NaFeHfS3 (P-1, No. 2) | r²SCAN | hole mass (at 2° from [1−11]): 1.1 m_e | hole mass (at 10° from [1−1−1]): 11 m_e